Simulation summary

GaTeSiAs (P3m1), isolated sheet, layer count 2
functional: r2SCAN+D3(BJ)
remark: doubtful
electron affinity: 4.5 eV

(100) Ta2MoSi2 surface (P4/mbm), 6.5 Å thin film
functional: r2SCAN+SOC
electron affinity: 4.5 eV

(110) HC2N3 surface (Cmc21), 11.6 Å thin film
functional: r2SCAN
electron affinity: 3.4 eV

IrPTe (P213), (001) surface, 6.0 Å film
functional: HISS
electron affinity: 4.3 eV

(100) Cd3Hg2S3Se2 surface (C2), 4.7 Å thin film
functional: HSEsol
electron affinity: 3.6 eV

LiBa2CuP2 (P-6m2), (11-20) surface, 10.7 Å film
functional: HISS
electron affinity: 2.0 eV

(001) Pb3SeTe2 surface (P4/nmm), 18.8 Å thin film
functional: SCAN+rVV10
electron affinity: 3.8 eV

(10-11) Li2CaAg2P2 surface (R-3m), 10.9 Å thin film
functional: HSE12
remark: doubtful: this k-mesh is coarse for a metal
electron affinity: 2.8 eV

(110) GeTe2 surface (I-42d), 10.3 Å thin film
functional: PBEsol
electron affinity: 4.7 eV

(100) BeCd3Te4 surface (I-42m), 6.3 Å thin film
functional: HSEsol
electron affinity: 4.5 eV

Pb2RuBiO6, thin (001)-oriented layer, approximately 8 Å thick, indexed in the ordered unit cell, with Sr on the outermost Pb sites
functional: r2SCAN
electron affinity: 2.5 eV

MgSbSe2I (C2/m), (100) surface, 13.2 Å film
functional: PBEsol
electron affinity: 4.6 eV

(100) Rb2CdSnTe4 surface (I-42m), 8.8 Å thin film
functional: HSE06
electron affinity: 3.7 eV

B4CO4 (I-4), (110) surface, 12.1 Å film
functional: r2SCAN+D4
electron affinity: 2.5 eV

NiPSe3 (C2/m), sheet, 1 layer
functional: HSE06
remark: not the ground state
electron affinity: 4.0 eV

(010) LiCNS surface (Pnma), 3.6 Å thin film
functional: PBEsol
electron affinity: 2.0 eV

(100) ordered Hg0.8Zn0.2S surface (I-4m2), 8.1 Å thin film
functional: PBEsol
electron affinity: 4.7 eV

FeC6Sn2N6 (P-3), sheet, 1 layer
functional: r2SCAN+D3(BJ)
electron affinity: 1.5 eV

Sb6S2Se2Te5 (C2/m), isolated sheet, layer number N = 1
functional: HISS
remark: doubtful: this k-mesh is coarse for a metal
electron affinity: 4.3 eV

HfSn2S2Se4 (C2/m), isolated sheet, layer count 2
functional: HISS+SOC
electron affinity: 5.4 eV

(100) Na2ZnPH surface (P21/m), 12.0 Å thin film
functional: r2SCAN
electron affinity: 0.8 eV

Lu2Zr2O7 (C2/m), (110) surface, 10.9 Å film
functional: HISS
electron affinity: 2.4 eV

(11-20) CsReCl6 surface (R-3), 9.3 Å thin film
functional: HSE06
electron affinity: 6.1 eV

(10-10) MnPtF6 surface (R-3), 4.5 Å thin film
functional: r2SCAN
remark: not the ground state
electron affinity: 7.1 eV